According to TASK, ordered Zn0.25Cd0.25Hg0.5S (I-4) has a mean electron mass of 0.16 electron masses.
According to DFT-PBEsol, SnZnS2 (C2) has a mean electron mass of 0.43 electron masses.
According to DFT-r2SCAN, MgCd3Hg2Se2Te4 (P1) has a mean electron mass of 0.08 electron masses.
According to DFT-r2SCAN, ordered K0.5Na0.5NbO3 (R3m) has a mean electron mass of 0.78 electron masses.
At the DFT-r2SCAN level, In4Ga2P5As (P3m1) shows a mean electron mass of 0.08 electron masses.
At the DFT (LDA) level, Rb2P5N (Fmmm) (remark: doubtful) shows a mean electron mass of 0.76 electron masses.
At the DFT-r2SCAN level, Na2ThPbSeS3 (Pm) shows a mean electron mass of 0.94 electron masses.
According to BEEF-vdW, CdPbTeO6 (P312) has a mean electron mass of 0.18 electron masses.
At the HLE16 level, LiCaBi (P6_3mc) shows a mean electron mass of 0.23 electron masses.
At the AM05 level, Pb4CdS3Se2 (R3m) (remark: doubtful) shows a mean electron mass of 0.15 electron masses.
According to DFT (LDA), Sb2OSe2 (Cmc2_1) (remark: doubtful: the gap is so narrow that the bands may be inverted) has a mean electron mass of 0.19 electron masses.
According to PBEsol+D3(BJ), Zn3PCl2I (Pm) has a mean electron mass of 0.24 electron masses.